Compound, System, Theory, Remark, Result
bare Pd(111) slab, "C atom (bonded to O and Mo, and to 2 Pd of the surface) of intact adsorbed Mo(CO)6, θ = 0.95 nm⁻²", RPBE ΔSCF on r²SCAN+rVV10 geometries, "not checked against measurements; at best metastable, as a reacted form is lower", C 1s core-level shift (work function of the adsorbate-free surface added) with respect to C bound to O and Mo in gaseous molybdenum hexacarbonyl -2.58 eV
bare Rh(111) slab, "C atom (in C2H6N; bonded to 3 H and N; one of 2 alike) of the adsorbed product of the step SiMe3* → SiMe2* + Me* (earlier: SiMe3(NMe2) dissociates at its bond to NMe2), θ = 1.01 nm⁻²", PBEsol ΔSCF on r²SCAN+rVV10 geometries, not checked against measurements; the product may have lower forms, "core-level C 1s binding-energy shift (relative to C bonded to 3 H and N in gaseous SiMe3(NMe2), after adding the adsorbate-free surface's work function) -0.86 eV"
"bare cubic TaN(100), distorted", "C atom (bonded to 3 H and C; one of 2 alike) of intact adsorbed Ru(EtCp)2, coverage 0.65 per nm²", RPBE ΔSCF on r²SCAN+rVV10 geometries, "not checked against measurements; the thin slab distorts; the surface is metastable, as it has a lower form; a lower magnetic state wasn't used; partly dissociated, with a bond stretched by over 18%; the slab is probably too thin, so it may be 0.4 eV off; a bond of the surface opens; the hole is probably overscreened in this small cell; a charge-transfer final state, so the main line may lie higher", "core-level C 1s binding-energy shift (relative to C bonded to 3 H and C in gaseous Ru(EtCp)2, after adding the adsorbate-free surface's work function) -1.16 eV"
"hydroxylated α-cristobalite SiO₂(101) (single silanols, 4.9 OH/nm²)", "C atom (in a molecule with no bond to the surface; bonded to H and 2 C; one of 4 alike) of intact adsorbed benzotriazole, θ = 0.61 nm⁻²", r²SCAN ΔSCF on r²SCAN+rVV10 geometries, not checked against measurements, "core-level C 1s binding-energy shift (relative to C bonded to H and 2 C in gaseous benzotriazole, a mean over 4 such atoms) -0.03 eV; initial-state part of the C 1s shift (relative to C bonded to H and 2 C in gaseous benzotriazole, a mean over 4 such atoms) 0.55 eV; final-state (screening) part of the C 1s shift (relative to C bonded to H and 2 C in gaseous benzotriazole, a mean over 4 such atoms) -0.58 eV"
amorphous Ta₂O₅ with a surface OH density of 4.7 nm⁻², "C atom (in C8H19N2Ta; bonded to 2 H, N and C; C-N 1.46 Å, C-C 1.52 Å) of the adsorbed product of the step O-H* + O-Ta(NtBu)(NEt2)2* → (O)2Ta(NtBu)(NEt2)* + HNEt2 (earlier: Ta(NtBu)(NEt2)3 binds at O-H and loses NEt2 as HNEt2), θ = 0.79 nm⁻²", r²SCAN ΔSCF on r²SCAN+rVV10 geometries, "not checked against measurements; one small patch, and a learned potential made the glass; the surface is metastable, as it has a lower form; the product may have lower forms", "core-level C 1s binding-energy shift (relative to C bonded to 2 H, N and C in gaseous Ta(NtBu)(NEt2)3, a mean over 6 such atoms) -0.81 eV; initial-state part of the C 1s shift (relative to C bonded to 2 H, N and C in gaseous Ta(NtBu)(NEt2)3, a mean over 6 such atoms) -0.10 eV; final-state (screening) part of the C 1s shift (relative to C bonded to 2 H, N and C in gaseous Ta(NtBu)(NEt2)3, a mean over 6 such atoms) -0.71 eV"
bare Co(0001) slab, "C atom (in CH3; bonded to 3 H, and to 3 Co of the surface) of reacted AlHMe2 (split into CH3Al (on Co), H (on Co) and CH3 (on Co)), θ = 1.19 nm⁻²", RPBE ΔSCF on r²SCAN+rVV10 geometries, not checked against measurements; other products may be lower, "core-level C 1s binding-energy shift (relative to C bonded to 3 H and Al in gaseous AlHMe2, after adding the adsorbate-free surface's work function) -0.97 eV"
bare Mo(110) slab, "C atom (bonded to N and 3 C; one of 2 alike) of intact adsorbed SiH2(NHtBu)2, θ = 0.65 nm⁻²", PBEsol ΔSCF on r²SCAN+rVV10 geometries, "not checked against measurements; at best metastable, as a reacted form is lower", "core-level C 1s binding-energy shift (relative to C bonded to N and 3 C in gaseous SiH2(NHtBu)2, after adding the adsorbate-free surface's work function) -0.26 eV"
"Ru(0001), with a quarter layer of O in hcp hollows (2×2)", "C atom (bonded to H, 2 C and Hf; one of 10 alike) of intact adsorbed HfCp2Me2, coverage 0.99 per nm²", RPBE ΔSCF on r²SCAN+rVV10 geometries, "not checked against measurements; at best metastable, as a reacted form is lower; the hole is probably overscreened in this small cell", "core-level C 1s binding-energy shift (relative to C bonded to H, 2 C and Hf in gaseous HfCp2Me2, after adding the adsorbate-free surface's work function) 0.26 eV"